{"formula": "WRu4Al3", "sg": "I4/mmm", "xc": "MACE-MPA-0 (machine-learned potential)", "volume [Å³/atom]": 14.0}
{"formula": "Ge2BiSb3Te8", "sg": "Pm", "xc": "r²SCAN+rVV10", "volume [Å³/atom]": 31.5}